Computed values

compound; space group; system; theory; remark; volume [A^3/atom]
anti-Ruddlesden–Popper Ca4Bi2O; -; uniaxial strain ε = -1.5% along [001]; PBE+D3(BJ); -; 26.0
monoclinic GaAl3B2P6; Cm, #8; -3% biaxial strain parallel to (100); PET-MAD-S 1.6 (machine-learned potential); -; 16.6
tetragonal Mn2PdZn; P4/mmm, #123; -; DFT (PBE); not the ground state; 14.7
rhombohedral In5Ga2SbAs6; R3m, #160; -; PET-OMAD-S (machine-learned potential); -; 27.5